Calculated properties

r²SCAN gives the recoil ejection of Ge from the surface of initially bare Ge(100), with buckled dimers (p(2×2)), then modified (added O: 3.1 per nm²) (kick along the outward normal to the Ge atom, which has 1 Ge-Ge and 3 Ge-O bonds to the surface and is outermost, 1.28 nm² cell at 0 K) (remark: Bader's method divides the host's own bonds unreliably) a Bader charge on the kicked Ge atom before the kick of 1.26 e and an average QTAIM charge of the Ge atoms directly bonded to it before the impulse of 1.00 e.